HfN₂OTi [I4mm, no. 107] (+0.8% (110) biaxial strain) was studied in r2SCAN meta-GGA, where its (110) out-of-plane strain equals -0.397 %.